crystal  space group  system  method  remark  result  measured
AuGd2Si3  Fmmm  -  PBE+U  -  net magnetic moment μ 0.00 μ_B/atom  -
Ga6ScYN8  C2/m  -  PBEsol  -  mean atomic volume 10.4 Å3/atom  -
Al6Zr3Hf3C10  P3m1  -  PET-OMAD-S (machine-learned potential)  without LO-TO splitting  highest-frequency Γ mode without LO–TO splitting 804 cm-1  -
SrSc2SnO6  R32  -  PBE  -  lattice parameter a 5.682 angstrom; c-axis lattice parameter 14.30 angstrom; D_calc 4.885 g cm⁻³; mean NN distance 2.052 angstrom; minimum first-shell distance around O 2.005 angstrom; distance from O to its farthest first-shell neighbor 2.249 angstrom  -
CdPbSeTe  R3m  under 4.5 GPa pressure  LDA  -  mean atomic volume 25.1 Å3/atom  -
NiCoMn2  Pmmm  biaxially strained by +0.75% in the (100) plane  PBEsol  -  density of states within about 0.4 eV of the Fermi energy 1.323 states/eV per atom; spin polarisation in the vicinity of the Fermi level -8.49 %; maximum local spin moment 2.574 Bohr magnetons  -
ordered Ge0.3Si0.7  Imm2  -  PBEsol  -  average electron effective mass 0.23 m_0  -
rhombohedral barium metatitanate  -  biaxially strained by +1.2% in the (0001) plane  vdW-DF-cx  -  average electron effective mass 1.14 m_0  BaTiO3 (P4mm): electron mass = 6.5 m_e (n-type)
MnNa4N2S  P4/mmm  under 1.5 GPa pressure  r2SCAN  -  lattice parameter a 3.697 angstrom; c-axis lattice parameter 8.582 angstrom; D_calc 2.931 g cm⁻³; mean NN distance 2.250 angstrom; minimum first-shell distance around Na 2.371 angstrom; distance from Na to its farthest first-shell neighbor 2.455 angstrom  -
CuAu-ordered Ga0.5Al0.5N  P-4m2  sheared by +3% between the [110] and [001] axes  PBEsol  -  strain-induced change in total energy 4.999 meV/atom; shear component of the stress tensor 4.896 GPa  -
KAlTe2  I4/mcm  -2% biaxial strain in the (001) plane  PBEsol  -  lowest optical-branch frequency at the BZ center (negative for an imaginary mode) 62.58 cm-1; mean clamped-ion dielectric constant 6.918; direction-averaged n(0) 2.630  -
PtNi3  C2/m  +2% uniaxial strain along [010]  MEAM (force field)  -  mean atomic volume 12.2 Å3/atom  -